First-principles data

With r²SCAN, we obtain for KSi2BO6 (R3) a magnetization M of 0.00 μB/atom. With r²SCAN, we obtain for K2NaOsO6 (Fm-3m) a magnetization M of 0.10 μB/atom.